Simulation summary

Crystal & System & Theory & Remark & Log10 of the equilibrium fractional coverage by the intact molecule, ignoring reactions (250 °C) \\
\hline
methylated amorphous SiO2 (a model of SiOCH), with 2.8 Si-CH3 and 1.4 OH per nm², carrying the product of O-H* + RuCpEt(CO)2 → O-RuEt(CO)2* + CpH & H2 adsorbed, 1.45 nm² cell, gas at 10 Pa & transition-state theory on r2SCAN+rVV10 & not checked against measurements; one patch of a glass that a learned potential made; the adsorbed molecule has a nearly broken bond; the slab may have a lower form & -10.3 \\